DFT results

compound, symmetry, case, method, remark, result
α-MoB₂, -, -, mTASK, -, density of electronic states g(E) within roughly 0.4 eV on either side of the Fermi level 0.438 states/eV per atom
Ir3Se2Te4, C2/m, "(110) surface, 7.7 Å film", DFT (LDA), -, workfunction 5.09 eV
Hf1 N1 Ta2, "P4/nmm, no. 129", "(100) surface plane, film thickness 9.8 Å", hybrid DFT (HSE06), -, density of electronic states g(E) within roughly 0.2 eV on either side of the Fermi level 0.584 states/eV per atom
MnP-type FeAs, Pnma, "(001) surface, 8.9 Å film", HSEsol, not the ground state, net magnetic moment μ 1.15 μB/atom
As4 Cd1 Ge1 Si1 Zn1, "I4̄, no. 82", -, HSEsol, -, m_e* 0.08 m₀
Cl4 I1 Rb5, "C2/m, no. 12", "(100) surface plane, film thickness 6.8 Å", DFT (PBEsol), -, surface energy γ 0.31 J m⁻²
Cs1 N2 V1, "Fd3̄m, no. 227", "neutral missing vanadium atom (Va_V), cell size N_atoms = 32", DFT (r2SCAN), -, net magnetic moment of the simulation cell (spin only) 5 μ_B; maximum site-projected spin moment 0.443 μ_B
Ge1 Sn1 Sr2 Zn2, "P6̄m2, no. 187", "(112̄0) surface plane, film thickness 4.5 Å", DFT (r2SCAN), -, conduction band minimum below the vacuum level 2.75 eV
Pb8 S2 Se5 Te1, "I4/mmm, no. 139", -, MS1, -, hole effective mass m_h* harmonically averaged over directions 0.129 m₀
monoclinic V6C5, C2/m, -, DFT (PBEsol), without LO-TO splitting, highest Γ-point phonon frequency 820 1/cm
RhPt2Cu8, C2/m, -, DFT (PBEsol), -, lowest Γ-point phonon frequency excluding acoustic modes (imaginary reported as negative) 94.34 1/cm
Mg3SnSTe3, Cm, -, WC, -, V/N 25.8 Å^3/atom
GaB2, P6/mmm, -, OFR2, -, density of electronic states g(E) within roughly 0.4 eV on either side of the Fermi level 0.171 states/eV per atom
Bi4 Ca2 Mg1 Zn1, "I4̄m2, no. 119", "neutral missing Ca atom (v_Ca), 32-atom supercell, referenced to the pure elements", WC, doubtful: it includes the strain energy of another functional's geometry, formation energy 2.67 eV
Ga1 Rh1 Y1, "Pnma, no. 62", "neutral missing Ga atom (v_Ga), 24-atom supercell, referenced to the pure elements", hybrid DFT (HSE06), doubtful: it includes the strain energy of another functional's geometry, formation energy 2.48 eV
Ag1 As3 Si2, "Cc, no. 9", -, PET-MAD-S 1.6 (machine-learned potential), -, incompressibility 67 GPa